| crystal | symmetry | case | method | remark | result |
|---|---|---|---|---|---|
| cerium manganese ruthenium germanide (CeMnRuGe2) | I-4m2 | (0 0 1) surface plane | learned potential, on a structure that it relaxed and DFT didn't | - | adsorption energy of H by a learned potential, on a structure that it relaxed and DFT didn't -0.28 eV |
| MAX-phase Ta2GaC | - | - | PBEsol | - | magnetic moment 0.0 μB per atom |
| thallium bismuth ditelluride (TlBiTe2) | R-3m | - | r2SCAN+rVV10 | - | bulk modulus 35 GPa |
| Sc-Ru-Bi compound Sc6RuBi2 | P-62m | - | r2SCAN | - | shear modulus 39 GPa; Young's modulus 101 GPa |
| Pd-Hf-Ga compound Pd2HfGa | Fm-3m | (1 1 1) surface plane | r2SCAN | - | surface energy 1.6 J/m² |
| InAlSb2 | P-4m2 | - | a search for surface states (r2SCAN+rVV10) | may differ on a face or cut of like energy | computed reach of empty surface states into the gap 0.23 eV; computed reach of filled surface states into the gap 0.00 eV; computed part of the gap that surface states fill 0.23 eV |
| Ce-Ru-Rh compound CeRuRh | Imma | - | r2SCAN | - | density 10.72 g/cm³; energy above competing phases 45 meV/atom; cohesive energy 5.74 eV/atom; states at Fermi level 1.26 per eV per atom |
| lanthanum scandium oxide (La2Sc2O) | P4/mmm | - | r2SCAN | - | shear modulus 45 GPa; Young's modulus 109 GPa |
| yttrium iron silicide (Y3Fe2Si3) | Cmcm | - | r2SCAN | - | density 5.09 g/cm³; energy above competing phases 38 meV/atom; cohesive energy 5.10 eV/atom; states at Fermi level 0.38 per eV per atom |
| Cd2NiTeO6 | P21/c | - | r2SCAN+U | - | computed least direct gap 1.91 eV |
| iron nickel arsenide (Fe4Ni15As) | P4/mmm | - | r2SCAN | the magnetic order is undecided | magnetic moment 1.1 μB per atom |
| barium metavanadate (BaV2O6) | C222 | - | r2SCAN+U | - | computed band gap 3.2 eV |